At the r2SCAN+U level, AlTi2O5 (aluminum titanium oxide) [Cmc21] (remark: without LO-TO splitting) shows a top optical phonon of 802 cm-1.

According to r2SCANh, Ca3Sn2O7 (calcium tin oxide) [Cmc21] (remark: without LO-TO splitting) has a top optical phonon of 732 cm-1.

According to r2SCANh, Ag4Bi2O5 [Pnna] (remark: without LO-TO splitting) has a top optical phonon of 621 cm-1.

According to r2SCAN, Cu2Nb8O21 (copper niobium oxide) [C2/m] (remark: without LO-TO splitting) has a top optical phonon of 906 cm-1.

According to r2SCAN, Ba3NiO4 (barium nickel oxide) [R3c] (remark: without LO-TO splitting) has a top optical phonon of 588 cm-1.

At the r2SCAN+U level, Mg3WO6 (magnesium tungsten oxide) [R-3] (remark: without LO-TO splitting) shows a top optical phonon of 862 cm-1.

At the PBE0 level, AlAsO3 (aluminum arsenite) [R-3] (remark: without LO-TO splitting) shows a top optical phonon of 827 cm-1.

According to HSE06, KHoW2O8 [C2/c] (remark: without LO-TO splitting) has a top optical phonon of 966 cm-1.